At the BEEF-vdW level, BaCu2Rh (R-3m) shows a volume of 23 Å³/atom.
According to r2SCAN, Mg4Se2Te3Zn (I-4m2) has a volume of 30 Å³/atom.
According to r²SCAN+D3(BJ)-ATM, Au5Ta (C2/m) (+1.5% (001) biaxial strain) has a volume of 18 Å³/atom.
At the SevenNet-0 (machine-learned potential) level, FeNi2Pt (P4/mmm) shows a volume of 12 Å³/atom.
According to PET-OMAD-S (machine-learned potential), BaCdAl (I4/mmm) has a volume of 30 Å³/atom.
At the PBEsol level, As5BIn4 (I-4) shows a volume of 24 Å³/atom.
According to HSE03, MnMo3 (Cmmm) (remark: doubtful) has a volume of 15 Å³/atom.
According to r2SCAN, GaScTa (P4/nmm) has a volume of 19 Å³/atom.